Computed values

am-InGaZnO4, In atom (with a share of the trapped electrons; neighbours O at 2.06, 2.20 and 2.30 Å; nearest metal Zn at 2.64 Å; 3.51 Å from the defect) at interstitial H (charge -1; as a hydroxyl; nearest metals Ga at 2.6 Å, Ga at 2.7 Å, In at 2.9 Å, Ga at 3.0 Å and Ga at 3.4 Å) by r2SCAN (remark: a learned potential made the glass; metals trap two of the electrons, and in HSE06 such forms are almost never as stable as charge +1; includes a lasting rearrangement of the glass) → increase in s-electron count within the atomic sphere relative to the same atom without the defect 0.17
a-InGaZnO (In:Ga:Zn = 10:1:1), In atom (with a share of the trapped electrons; neighbours O at 2.10, 2.20, 2.24 and 2.26 Å; nearest metal In at 2.75 Å; 2.78 Å from the defect) at an O vacancy holding one H (charge -1; as H on metal; the missing O was bonded to 4 In; nearest metals In at 2.0 Å, In at 2.4 Å, Zn at 2.6 Å, In at 2.8 Å and In at 2.8 Å) by r2SCAN (remark: a learned potential made the glass; it may ionize in a larger cell; metals trap two of the electrons, and in HSE06 such forms are almost never as stable as charge +1; includes a lasting rearrangement of the glass) → increase in s-electron count within the atomic sphere relative to the same atom without the defect 0.17
amorphous GaZnO_x (Ga/Zn = 2/1), Ga atom (with a share of the trapped electrons; neighbours O at 1.84, 1.95 and 2.07 Å; nearest metal Ga at 2.64 Å; 1.54 Å from the defect) at an O vacancy (charge 0; the missing O was bonded to 3 Ga; nearest metals Ga at 1.4 Å, Ga at 1.5 Å, Ga at 2.8 Å, Ga at 3.4 Å and Ga at 3.6 Å) by r2SCAN (remark: a learned potential made the glass; includes a lasting rearrangement of the glass) → increase in s-electron count within the atomic sphere relative to the same atom without the defect 0.06
amorphous In-Ga-Zn oxide (In:Ga:Zn = 2:1:3), Ga atom (with a share of the trapped electrons; neighbours O at 1.87, 1.88 and 1.91 Å; nearest metal In at 2.58 Å; 2.49 Å from the defect) at interstitial H (charge -1; as a hydroxyl; nearest metals Zn at 2.4 Å, Ga at 2.5 Å, Ga at 2.5 Å, Ga at 2.6 Å and Zn at 3.3 Å) by r2SCAN (remark: a learned potential made the glass; metals trap two of the electrons, and in HSE06 such forms are almost never as stable as charge +1; includes a lasting rearrangement of the glass) → increase in s-electron count within the atomic sphere relative to the same atom without the defect 0.08
amorphous GaZnO_x (Ga/Zn = 1/1), Ga atom (with a share of the trapped electrons; neighbours O at 1.84, 1.97 and 2.02 Å; nearest metal Zn at 2.33 Å; 2.67 Å from the defect) at interstitial H (charge -1; as a hydroxyl; nearest metals Zn at 2.4 Å, Zn at 2.4 Å, Zn at 2.5 Å, Zn at 2.6 Å and Ga at 2.7 Å) by r2SCAN (remark: a learned potential made the glass; metals trap two of the electrons; includes a lasting rearrangement of the glass) → increase in s-electron count within the atomic sphere relative to the same atom without the defect 0.17